Within DFT (r2SCAN), the (111) surface plane of tetragonal dizirconium silicide [I4/mcm, #140] is found to have a surface energy of 2.20 J/m².
Within DFT (r2SCAN), the (103) surface plane of tetragonal Li₂LaNb₂O₇ [I4/mmm, #139] is found to have a surface energy of 1.04 J/m².
The (100) surface of Sr3Nb5O15 [P4/mbm] was studied in DFT (r2SCAN), where its surface energy equals 0.97 J/m².
The (10-17) surface of TlLaTe2 [R-3m] was studied in r²SCAN+rVV10, where its surface energy equals 0.41 J/m².
The (1̄11) surface plane of triclinic LiNb₂O₅ [P1, #1] was studied in DFT (r2SCAN) (remark: may be polar), where its surface energy equals 1.03 J/m².
The (213̄1) surface plane of rhombohedral CaRh₃Ge₇ [R3̄c, #167] was studied in r²SCAN+rVV10, where its surface energy equals 1.43 J/m².
Within r²SCAN+rVV10, the (001) surface plane of monoclinic Ag₂HgSnTeS₃ [Cm, #8] (remark: may be polar) is found to have a surface energy of 0.83 J/m².
Within DFT (r2SCAN), the (114) surface of NbPd7 [I4/mmm] is found to have a surface energy of 1.67 J/m².
Within DFT (r2SCAN), the (01-1) surface of MgNi3O6 [P-1] is found to have a surface energy of 0.89 J/m².
Within r²SCAN+rVV10, the (0001) surface plane of CdI2-type titanium ditelluride is found to have a surface energy of 0.19 J/m².
Within DFT (r2SCAN), the (10-11) surface of Al2Hf5N3 [R-3m] is found to have a surface energy of 2.00 J/m².
Within r²SCAN+rVV10, the (010) surface plane of monoclinic CuSn₂As₃ [Cc, #9] is found to have a surface energy of 0.78 J/m².
Within r²SCAN+rVV10, the (301) surface plane of tetragonal Ta₈Os [I4/mmm, #139] is found to have a surface energy of 3.05 J/m².
The (001) surface plane of alumotantite (aluminum tantalate) was studied in DFT (r2SCAN), where its surface energy equals 1.34 J/m².
Within DFT (r2SCAN), the (21-30) surface of Ta5Al3C [P63/mcm] is found to have a surface energy of 2.50 J/m².
The (001) surface plane of monoclinic Pt₈Si₂B [C2/m, #12] was studied in DFT (r2SCAN), where its surface energy equals 1.65 J/m².